magnesium chromium oxide (MgCrO<sub>4</sub>) [I4<sub>1</sub>/amd] was studied in DFT-HSE06, where its m<sub>e</sub>* equals 1.46 m0.
SnSiGe<sub>2</sub> [P-4m2] (-2.25% biaxial strain parallel to (001)) was studied in GFN1-xTB (tight binding), where its V/N equals 24.8 Å³ per atom.
LaGd<sub>3</sub>Y<sub>4</sub>Bi<sub>4</sub> intermetallic [C2/m] was studied in DFT-PBEsol, where its average bond length from La to its 8 closest atoms equals 3.248 angstrom and its average bond length from Gd to its 8 closest atoms equals 3.226 angstrom.
TiIr<sub>2</sub>Sn intermetallic [I4/mmm] was studied in DFT-r2SCAN, where its theoretical band gap E<sub>g</sub> equals 0.00 eV.
Within mBJ, MgGeN<sub>2</sub> [R-3m] is found to have a hole effective mass (harmonic mean over directions) of 0.752 m0.
Cs<sub>6</sub>H<sub>4</sub>IBr [C2/m] was studied in DFT-HSE06, where its theoretical smallest valence-to-conduction band gap at the same k-point equals 3.727 eV.
Within r2SCAN+D3(BJ)-ATM, SnGe<sub>2</sub>SiO<sub>8</sub> [P-4] is found to have a wavenumber of the lowest-lying optical phonon at the Brillouin zone centre (negative if imaginary) of 34.87 cm^-1, an average high-frequency dielectric constant of 2.599, a zero-frequency electronic refractive index (directional average) of 1.612 and a Δn (n<sub>e</sub> − n<sub>o</sub>) of 0.037.
Mg<sub>2</sub>SeTe [P3m1] was studied in r2SCAN+D3(BJ), where its theoretical smallest valence-to-conduction band gap at the same k-point equals 2.445 eV.
Within DFT-PBEsol, lithium zirconium iridium silicide (LiZrIrSi) [F-43m] is found to have a bulk modulus B of 171 GPa.
Within DFT-PBEsol, K2CaZrS4 [P2/m] is found to have a wavenumber of the lowest-lying optical phonon at the Brillouin zone centre (negative if imaginary) of 76.07 cm^-1.
LiPdAl<sub>2</sub> intermetallic [Fm-3m] was studied in DFT-HSE06, where its theoretical band gap E<sub>g</sub> equals 0.00 eV.
KBrF<sub>2</sub> [P6<sub>3</sub>/mmc] was studied in BEEF-vdW, where its hole effective mass (harmonic mean over directions) equals 2.615 m0, its elastic stiffness constant C<sub>11</sub> equals 22.84 GPa, its elastic stiffness constant C<sub>12</sub> equals 11.67 GPa, its elastic stiffness constant C<sub>13</sub> equals 15.35 GPa and its elastic stiffness constant C<sub>33</sub> equals 33.85 GPa.
Within DFT-PBEsol, NbPt<sub>2</sub> intermetallic [I4/mmm] is found to have an elastic stiffness constant C<sub>13</sub> of 179.3 GPa, an elastic stiffness constant C<sub>33</sub> of 489.2 GPa, an elastic stiffness constant C<sub>44</sub> of 99.01 GPa and a ν (Hill average) of 0.379.
Within DFT-HSE06, Cd4S3Te [Cm] (-1.5% uniaxial strain along [100], other dimensions held) (remark: without LO-TO splitting) is found to have a highest optical phonon frequency at Γ of 285 cm^-1.
Within rVV10, RhO<sub>2</sub>F<sub>6</sub> [P-1] is found to have a net magnetic moment μ of 0.11 Bohr magnetons per atom.
Within DFT-r2SCAN, MnFe<sub>3</sub> intermetallic [Pm-3n] (remark: doubtful: the cell and its end members may not have kept one structure) is found to have an enthalpy of mixing ΔH<sub>mix</sub> with respect to pure Pm-3n manganese and Pm-3n iron of -1.833 meV/atom.